When TaSe2Br2 (C2/m) is calculated with an independent-particle absorption spectrum (r2SCAN+rVV10, shifted to HSE06's gap), the birefringence at a wavelength of 589 nm is 0.315, the real refractive index (589 nm) is 2.72 and the calculated absorption onset relative to the band gap is 0.15 eV.